Compound  Case  Functional  Remark  Result
amorphous InGaZnO<sub>4</sub>  Zn atom (bonded to 3 O; 2.84 Å from the defect) at interstitial H (charge +1; as a hydroxyl; nearest metals In at 2.6 Å, Ga at 2.7 Å, Zn at 2.7 Å, Zn at 2.8 Å and Ga at 3.0 Å)  r²SCAN  such values missed their lab check; a learned potential made the glass  C_Q (e²qQ/h) of ⁶⁷Zn 55.6 MHz; quadrupolar asymmetry parameter η<sub>Q</sub> 0.17
a-InGaZnO (In:Ga:Zn = 2:1:2)  Zn atom (bonded to 5 O at 1.99 to 2.26 Å), defect-free, melt-quenched sample 3  r²SCAN  such values missed their lab check; a learned potential made the glass  C_Q (e²qQ/h) of ⁶⁷Zn 6.7 MHz; quadrupolar asymmetry parameter η<sub>Q</sub> 0.77
amorphous In-Ga-Zn oxide (In:Ga:Zn = 2:1:1)  Zn atom (bonded to 4 O at 1.97 to 2.01 Å), defect-free, quenched sample 5  HSE06 on r²SCAN geometries  such values missed their lab check; a learned potential made the glass  C_Q (e²qQ/h) of ⁶⁷Zn -10.1 MHz
amorphous In-Ga-Zn oxide (In:Ga:Zn = 4:2:3)  Zn atom (bonded to 4 O; to 5 O without the defect; 2.27 Å from the defect) at an O vacancy (charge 0; the missing O was bonded to 3 In and 1 Zn; nearest metals In at 1.9 Å, In at 2.2 Å, Zn at 2.3 Å, In at 2.3 Å and Zn at 3.2 Å)  LAK on r²SCAN geometries  such values missed their lab check; a learned potential made the glass; it may ionize in a larger cell  C_Q (e²qQ/h) of ⁶⁷Zn -24.6 MHz